r2SCAN gives substitutional carbon (C_O) with additional hydrogen near the a-Al₂O₃/a-InGaZnO₄ heterointerface (2.8 Å into the amorphous InGaZnO4 from interface 1) (remark: one site in one model; shallow levels aren't counted; the passivant doesn't stay bonded at the defect; includes a wider rearrangement of the stack; its depth differs with its charge) a charge state stable throughout the band gap of amorphous InGaZnO₄ of 7 e.